IrSbSe in P21/c, no. 14 was studied in r2SCAN meta-GGA, where its average electron effective mass equals 0.57 m₀.

Sr3Rh2Zn4 in C2/m, no. 12 was studied in r2SCAN meta-GGA, where its average partial charge on strontium by Bader partitioning equals 1.35 e, its average partial charge on rhodium by Bader partitioning equals -1.30 e and its average partial charge on zinc by Bader partitioning equals -0.36 e.